Computed values

Crystal & Case & Functional & Remark & Result \\
\hline
AB-type thermal ALD of CoSi on Co/Si-terminated CoSi(100) (A = Co(iPr-dad)2, B = SiH$_{2}$I$_{2}$) & doses: 10 Pa for 2 s then 100 Pa for 10 s, with 5 s purges, iPr-dad: 1,4-diisopropyl-1,4-diazabutadiene & a mean-field microkinetic model on rev-vdW-DF2 (worse than guessing on published processes) & this model missed its lab check; growth from the precursor alone may be false; the model has no sink for the precursor's carbon, so any that stays limits growth; some by-products' volatility is assumed; no growth of CoSi, with solid SiC favoured; that may be false, as this functional puts deposition too far uphill & net Co growth per cycle (200 °C) 0.012 atoms/nm²; net Si growth per cycle (200 °C) 0.025 atoms/nm² \\
thermally activated (plasma-free) ALD of CoSi$_{2}$ on CoSi$_{2}$(111) with Si termination, half-cycles in the order Co$_{2}$(CO)$_{8}$, SiH$_{3}$CH$_{3}$ & doses: 10 Pa for 2 s then 100 Pa for 10 s, with 5 s purges & a mean-field microkinetic model on rev-vdW-DF2 (worse than guessing on published processes) & this model missed its lab check; growth from the precursor alone may be false; the model has no sink for the precursor's carbon, so any that stays limits growth; saturation is unsure, as dense layers rebuild the surface; no growth of CoSi2, with solid C favoured; that may be false, as this functional puts deposition too far uphill & net Co growth per cycle (100 °C) 0.00 atoms/nm²; net Si growth per cycle (100 °C) 0.00 atoms/nm²; net Co growth per cycle (200 °C) 0.00 atoms/nm²; net Si growth per cycle (200 °C) 0.00 atoms/nm² \\